{"formula": "low-density amorphous InGaZnO4 (4.75 g/cm³)", "case": "Ga atom (bonded to 4 O; 3.33 Å from the defect) at an O vacancy (charge 0; the missing O was bonded to 1 In, 1 Ga and 1 Zn; nearest metals Ga at 1.5 Å, In at 1.9 Å, Zn at 2.2 Å, Ga at 3.3 Å and Ga at 3.4 Å)", "xc": "DFT (r2SCAN)", "remark": "not checked against measurements; a learned potential made the glass; with the core hole its sign may differ", "initial-state Ga 1s binding-energy shift (relative to its element's mean in the defect-free film) [eV]": -0.22, "initial-state Ga 1s binding-energy shift (relative to the same atom without the defect) [eV]": 0.10}
{"formula": "wurtzite ZnO", "sg": "P63mc", "case": "Au on Zn's site, charge 0, spin 1/2, about Cs symmetry, nucleus: O with 4 Zn at 1.98 to 2.00 Å, 3.02 Å from the atom with the most spin", "xc": "r2SCAN on HSE06 geometries", "quadrupole coupling eQVzz/h of ¹⁷O [MHz]": 0.80, "net spin on the atom (in its Voronoi cell) [electrons]": 0.038}
{"formula": "gaseous Co(EtCp)", "case": "name: (ethylcyclopentadienyl)cobalt", "xc": "r2SCAN-D4//ωB97X-D3(BJ)", "remark": "not checked against measurements", "vertical electron affinity [eV]": 0.97, "adiabatic electron affinity [eV]": 0.99, "anion vertical detachment energy [eV]": 1.10}
{"formula": "amorphous 2:1:1 indium-gallium-zinc oxide", "case": "In atom (bonded to 6 O at 2.10 to 2.65 Å), no defects, quench #6", "xc": "LAK on r2SCAN geometries", "remark": "such values missed their lab check, which had only other elements; a learned potential made the glass", "quadrupole coupling C_Q of ¹¹⁵In [MHz]": 254}
{"formula": "bare (100)-oriented copper surface", "case": "ordered monolayer of the phosphonic acid C8H19O3P (R-PO(OH)2 → RPO3H* + ½ H2, R = octyl), packing density 5.26 molecules/nm², 2 per supercell", "xc": "rev-vdW-DF2", "remark": "this kind of calculation missed its lab check; such tilts were far too large; a proton has passed between the heads, so the equation gives their average form", "mean tilt of the tails from the surface normal [degrees]": 21}
{"formula": "Ni2ZrAl", "sg": "Fm-3m", "case": "(001) top surface, current in that plane and perpendicular to [110], single crystal with fully diffuse surfaces", "xc": "RPBE + a Boltzmann size-effect model", "remark": "not checked against measurements; its bulk resistivity comes from a calculation that missed its lab check; the lattice has imaginary phonons at 295 K in one or more functionals", "square-wire resistivity at 295 K (5 nm wide) [μΩ cm]": 80.6, "square-wire resistivity at 295 K (10 nm wide) [μΩ cm]": 69.2, "square-wire resistivity at 295 K (20 nm wide) [μΩ cm]": 64.0}
{"formula": "an O vacancy with added 2 H near the interface of amorphous Al2O3 on bixbyite In2O3(001)", "case": "0.1 Å into the amorphous Al2O3 from interface 1", "xc": "HISS", "remark": "one site in one model; one charge is only metastable; the passivant doesn't stay bonded at the defect; the defect moves or rebonds away from this site; includes a wider rearrangement of the stack; an unsure charge correction; its depth differs with its charge; the same calculation in HSE06 missed its lab check", "transition level above valence band of bixbyite In2O3 (+4/+2) [eV]": 3.56}
{"formula": "otherwise H-covered Si(001)-2×1 with rebonded SB steps", "case": "reaction AsH2* + H* → AsH* + H2(g) (elimination from an adsorbed fragment; the group's H leaves with the other site's H) at two neighbouring rebonded atoms at a step's foot (Si-AsH2 and Si-H), 4.73 nm² cell", "xc": "transition-state theory on RPBE//r2SCAN+rVV10", "remark": "not checked against measurements; a spin crossing wasn't calculated", "log10 of the rate constant of crossing the barrier in s⁻¹ (400 °C)": -0.2, "log10 of the rate constant of crossing the barrier in s⁻¹ (600 °C)": 3.2, "log10 of the rate constant of crossing the barrier in s⁻¹ (800 °C)": 5.3, "log10 of the rate constant of crossing the barrier in s⁻¹ (1000 °C)": 6.8}